Simulation summary

transition-state theory on ωB97M-V//r²SCAN+rVV10 run on OH-terminated amorphous SiO2 (4.1 OH nm⁻²), reaction O-H* + AlEt3 → O-AlEt2* + C2H6 (AlEt3 = triethylaluminium) at a full inhibitor layer of (dimethylamino)trimethylsilane (bound by SiMe3(NMe2) + H* → SiC3H9* + C2H7N; 2.8 per nm²), less one molecule per cell,, surface cell area 1.45 nm², p = 10 Pa (remark: not checked against measurements; one patch of a glass that a learned potential made; the slab has a lower form; with estimated vibrations) finished: Arrhenius parameter Ea for the rate constant from the adsorbed state at 250 °C = 0.73 eV, lg(k/s⁻¹) for the reaction starting from the adsorbed state, 250 °C = 6.0, log10 of the reverse rate constant in s⁻¹ at 250 °C = -12.3, Arrhenius desorption energy E_des of the gaseous product, T = 250 °C = 0.22 eV, log10 of the desorption rate constant of the gaseous product in s⁻¹ at 250 °C = 12.4, log10 of the reaction probability at 250 °C = -2.9